compound  space group  case  functional  computed band-gap energy [eV]  measured
tetragonal AlInCu2S4  I-42m, no. 121  -  r2SCAN+rVV10  0.90  -
rhombohedral AgNCO  R-3, no. 148  at 4 GPa  DD-r2SCANH+SOC  5.37  -
cubic RhKCs2H6  Fm-3m, no. 225  -  r2SCAN+rVV10  3.00  -
orthorhombic NbZr5C2N4  Amm2, no. 38  -  AM05  0.00  -
rhombohedral GaInPdBa  R3m, no. 160  -  HSE06  0.00  -
monoclinic Rb3KGe2As4  Cm, no. 8  -  AM05  0.86  -
monoclinic AlInSe2Te  Cm, no. 8  biaxially strained by -0.8% in the (001) plane  LDA  0.00  -
chalcopyrite GaAgS2  I-42d, no. 122  uniaxial [001] strain of +1.5%, laterally clamped  HSE06  2.18  unstrained GaAgS2 (I-42d): band gap = 2.62 eV (298 K)
orthorhombic AgYBaTe3  Cmcm, no. 63  -  PBEsol  0.57  -
orthorhombic ordered Cd0.75Zn0.25Te  Pmm2, no. 25  -  r2SCAN+rVV10  1.26  -
Rb2SeCl4IBr  I4mm  +1.5% shear strain between [100] and [001]  AM05  1.78  -
RuGeSi  P-62m  -  PBEsol  0.00  -
rhombohedral AgNaF6  R-3m, no. 166  at 1.5 GPa  AM05  0.56  -
rhombohedral ordered Sn0.375Si0.625  R3m, no. 160  -  HSE06  0.58  -
trigonal GaSc2N3  P-3m1, no. 164  biaxially strained by +0.5% in the (0001) plane  LAK  1.40  -
Y4SeS3Te2  C2  -  PBEsol  1.53  -